the reaction Cu(hfac)(cod)* → Cu(cod)* + hfac* on Cu(111) (cod: 1,5-cyclooctadiene, hfac: hexafluoroacetylacetonate) was studied in RPBE//rev-vdW-DF2 (remark: no saddle was found on the path), where its barrier along the proposed path, relative to the gas-phase reactant equals 1.93 eV. O interstitial near the amorphous HfO2/amorphous In3GaZn2O8 interface (0.9 Å into the amorphous HfO2 from interface 1, bonded to 2 Hf + 1 O at charge +1, bonded to 1 Hf + 1 In + 1 Zn at charge -2) was studied in HSE06 (remark: one site in one model; a metastable level; this method missed its lab check; includes rebonding), where its charge transition level above the a-In3GaZn2O8 VBM for -1 → -2, at the fixed geometry of the initial charge state equals 2.82 eV, its relaxation energy after the vertical transition from charge -1 to -2 equals 1.61 eV, its charge transition level above the a-In3GaZn2O8 VBM for -2 → -1, at the fixed geometry of the initial charge state equals -0.05 eV, its relaxation energy after the vertical transition from charge -2 to -1 equals 1.26 eV and its 1D configuration coordinate offset ΔQ, charge states -1/-2 equals 5.8 amu^½ Å. Within r²SCAN+rVV10, a surface Ru atom (bonded to 9 Ru, and to C of the adsorbate; 0.1 Å above the adsorbate-free surface's top heavy atom) beside intact adsorbed CO2 on pristine Ru(0001) (adsorbed at a surface density of 0.99 × 10¹⁴ per cm²) is found to have a smallest bonded Ru–Ru distance of 2.62 Å, a d_max(Ru–Ru) of 2.75 Å and a Ru–C(ads) bond length of 2.08 Å. The point defect F_As in zincblende aluminum arsenide (No. 216) (charge state 0, off-center F resembling a vacancy-interstitial pair, defect density 1e20 cm⁻³) was studied in r²SCAN + T-matrix and Boltzmann transport (remark: this method missed its lab check), where its average phonon-defect scattering rate at 0.5 THz equals 0.056 ns⁻¹, its average phonon-defect scattering rate at 1 THz equals 1.0 ns⁻¹, its average phonon-defect scattering rate at 1.5 THz equals 7.2 ns⁻¹, its average phonon-defect scattering rate at 2 THz equals 42 ns⁻¹, its average phonon-defect scattering rate at 3 THz equals 74 ns⁻¹ and its average phonon-defect scattering rate at 4 THz equals 96 ns⁻¹. The reaction Si-H + HF → Si-F + H2 of one molecule with one Si-H bond in Si44N62H26 model of a-SiN:H with 20% hydrogen content (one typical site, r(Si–H) = 1.49 Å, CN of attacked Si = 1 H + 3 N, CN of leaving H = 1 Si) was studied in r²SCAN+rVV10 (remark: the glass is a bond-switching model), where its change in zero-point energy on forming the prereaction complex from the gas-phase molecule and the empty glass equals 0.06 eV, its ZPE correction to the TS energy (relative to the gas-phase molecule and the empty glass) equals -0.05 eV and its ZPE correction to the reaction energy (relative to the free gas and the empty glass, by-product removed to the gas phase) equals -0.15 eV. Within DD-PBE0, amorphous gallium zinc oxide (1:5 Ga:Zn) with one O replaced by Cl (O site, d(O–Ga) = 1.82, 1.84 Å and d(O–Zn) = 1.98 Å in the pristine structure, EF = E_CBM, chemical potentials from ½Cl2 and ½O2) (remark: a learned potential made the glass; not checked against measurements; one site in one model; the ion has left its site, so it's more like an interstitial near a neutral vacancy) is found to have a defect formation energy, q = -1 of 1.47 eV. The point defect Cr_i in diamond cubic silicon (No. 227) (charge +1, spin 5/2, about Td symmetry, nucleus: Si with 4 Si at 2.35 to 2.36 Å, 5.95 Å from the atom with the most spin, mean of 12 alike) was studied in r²SCAN on HSE06 geometries, where its net unpaired spin inside the atomic Voronoi polyhedron equals 0.007 electrons. an O vacancy in a stack of monoclinic HfO2(010) between TiN(001) electrodes (6.9 Å from the electrode's outer plane at interface 2, in the monoclinic HfO2, at a site bonded to 4 Hf, 9.4×10¹³ per cm²) was studied in r2SCAN (remark: one site in one model; not checked against measurements), where its defect formation energy at the electrode Fermi level, referenced to O2 molecules equals 6.68 eV, its scavenging reaction energy, this site's O to an inner N site of the electrode with the N pushed interface-ward or into the interface, negative if favorable equals 6.77 eV, its energy to transfer this site's O onto an already vacant N site of the electrode (negative if energetically favourable) equals 2.12 eV and its interface segregation energy of O from this site, nearer interface (negative if favourable) equals 0.81 eV. A Ga atom (bonded to 4 O; 2.88 Å from the defect) at an O vacancy holding one H (charge +1; as H on metal; the missing O was bonded to 1 In and 2 Ga; nearest metals Ga at 1.7 Å, In at 2.0 Å, Ga at 2.8 Å, Ga at 2.9 Å and Ga at 3.3 Å) in amorphous phase of In-Ga-Zn-O with 2:3:1 cation stoichiometry was studied in r2SCAN (remark: not checked against measurements; a learned potential made the glass; without the cell's charged background, about 0.2 eV higher per unit of positive charge; with the core hole its sign may differ), where its Ga 1s XPS binding energy shift (initial-state approximation) referenced to the mean of all Ga sites in the defect-free film equals 0.38 eV and its ΔEB(Ga 1s, initial state) with respect to the same site in the defect-free cell equals 0.40 eV. A vacancy of O in alpha-quartz SiO2 (P3221) (charge -1, spin 1/2, about C1 symmetry, nucleus: O with 2 Si at 1.58 to 1.70 Å, 1.7 Å from the atom with the most spin) was studied in r²SCAN on HSE06 geometries (remark: a lower, rearranged state exists), where its CQ(¹⁷O) equals -4.83 MHz and its net unpaired spin inside the atomic Voronoi polyhedron equals 0.080 electrons. Within ωB97M-V//ωB97X-D3(BJ), the gas-phase dissociative ionization e⁻ + SF4Cl → SF3Cl + F⁺ + 2 e⁻ (remark: not checked against measurements) is found to have a 0 K thermochemical threshold energy of 19.25 eV. A C atom (in C6H18HfN3; bonded to 3 H and N; C-N 1.45 Å) of the adsorbed product of the step Hf(NMe2)4 → Hf(NMe2)3* + NMe2* on pristine Mo(110) (adsorbed at a surface density of 0.89 × 10¹⁴ per cm²) was studied in r²SCAN ΔSCF on r²SCAN+rVV10 geometries (remark: not checked against measurements; the product may have lower forms; the hole is probably overscreened in this small cell; a charge-transfer final state, so the main line may lie higher), where its binding-energy shift ΔEB of the C 1s level from that of C bound to 3 H and N in gaseous Hf[N(CH3)2]4 after addition of the adsorbate-free surface's work function φ equals -0.46 eV and its final-state (screening) part of the C 1s shift (relative to C bonded to 3 H and N in gaseous Hf(NMe2)4, after adding the adsorbate-free surface's work function) equals -1.71 eV.